Computed values

LAK on r2SCAN geometries run on amorphous In-Ga-Zn-O (In:Ga:Zn = 5:1:3), O atom (of a hydroxyl; neighbours Zn at 2.03 Å (which has 4 O), In at 2.36 Å (6 O), In at 2.39 Å (6 O); H at 0.969 Å; 0.97 Å from the defect) at interstitial H (charge +1; as a hydroxyl; nearest metals Zn at 2.4 Å, In at 2.7 Å, Ga at 2.8 Å, In at 2.8 Å and Zn at 3.0 Å) (remark: such values missed their lab check; a learned potential made the glass) finished: electric quadrupole coupling constant C_Q of the O-17 nucleus = -6.51 MHz, EFG asymmetry parameter η = 0.51
LAK on r2SCAN geometries run on reduced-density amorphous InGaZnO₄ (ρ = 5.24 g cm⁻³), O atom (bonded to 3 In and 1 Ga; 3.18 Å from the defect) at interstitial H (charge +1; as a hydroxyl; nearest metals In at 2.6 Å, In at 2.7 Å, In at 2.7 Å, Zn at 2.7 Å and Zn at 3.6 Å) (remark: such values missed their lab check; a learned potential made the glass) finished: electric quadrupole coupling constant C_Q of the O-17 nucleus = -2.48 MHz